* K₂Ni₃Se₄ [Fddd]: r2SCAN energy above hull 0.0 meV/atom, cohesive energy 3.61 eV/atom, density 4.51 g/cm³